Computed values

1. cassiterite (tin(IV) oxide), Sn monovacancy, charge -3, spin 1/2, about C1 symmetry, nucleus: Sn with 6 O at 1.94 to 2.10 Å, 4.74 Å from the atom with the most spin: r²SCAN on HSE06 geometries (remark: the isotropic part lacks core polarization) ¹¹⁹Sn isotropic hyperfine parameter 22.5 MHz, anisotropic part (A∥ − a)/2 of the ¹¹⁹Sn hyperfine interaction -1.83 MHz